First-principles data

Calculations on the (11-20) surface plane of rhombohedral La2SrP (R3m, No. 160) (4.1 Å film) with HSE06 yield a calculated E_g of 0.0 eV.
Calculations on orthorhombic SrPbBa2O4 (Cmmm, No. 65) with MN12-SX yield a calculated E_g of 3.5 eV.
With r2SCAN+D4, we obtain for Sr3Al2O6 (I4/mmm) a directional harmonic mean hole mass ⟨1/m_h*⟩⁻¹ of 1.089 m_e.
Calculations on a two-dimensional structure of monoclinic SnPbS2 (P21/c, No. 14) (2 layers) with r2SCAN+rVV10 yield a cleavage energy of 0.5 J/m2.
With PBEsol, we obtain for the (11-20) surface of BaLaNi2As2 (P-3m1) (6.2 Å film) a surface formation energy of 1.2 J/m2.
With r²SCAN, we obtain for a (100)-oriented film of Sn4Rh3 (about 12 Å thick) an electron work function of 4.3 eV.
Calculations on the neutral iron vacancy in tetragonal Al3Ir4Fe (P4/mmm, No. 123) (32-atom cell, from the pure elements) with HSE06 (remark: doubtful: it includes the strain energy of another functional's geometry) yield a formation energy of 1.2 eV.
Calculations on orthorhombic Ga3Cu2NiZrSc2 (Amm2, No. 38) with r²SCAN yield an E_form of -0.6 eV atom⁻¹.
With HSE06, we obtain for the (11-20) surface plane of rhombohedral NiSr2Ge (R3m, No. 160) (6.3 Å film) an electron work function of 2.7 eV.
With OFR2, we obtain for barium-site cerium in rhombohedral MoBaO3 (R-3m, No. 166) (1 in 7) a near-Fermi-level density of states (DOS, window half-width ≈ 0.4 eV) of 0.748 states/eV per atom.
Calculations on barium-site cesium in rhombohedral double perovskite TaBiBa2O6 (1 in 8) with r2SCAN+D3(BJ) (remark: doubtful) yield an energy of substitution of 3.7 eV.
Calculations on phosphorus-site antimony in triclinic FeZnPO5 (P-1, No. 2) (1 in 4) with mTASK yield a total spin moment per cell of 0.000 μ_B and a highest spin moment of any atom of 4.266 μ_B.
With HSE06, we obtain for magnesium-site rhodium (site 1 of 2) in trigonal magnesium orthosilicate (P-3m1, No. 164) (1 in 12) a calculated E_gap (HOMO-LUMO) of 2.375 eV, a total spin moment per cell of 1 μ_B and a highest spin moment of any atom of 0.847 μ_B.
Calculations on neutral gallium on the indium site (site 2 of 2) in rhombohedral GaInSb2 (R3m, No. 160) (32-atom cell) with HISS yield a near-Fermi-level density of states (DOS, window half-width ≈ 0.4 eV) of 0.018 states/eV per atom.
With MACE-MPA-0 (machine-learned potential), we obtain for copper-site palladium (site 1 of 2) in luzonite Cu3AsS4 (1 in 15) an energy of substitution of 0.5 eV.
With PBEsol, we obtain for the (010) surface plane of orthorhombic Al6NiRu3 (Amm2, No. 38) (6.5 Å film) an electron work function of 4.7 eV.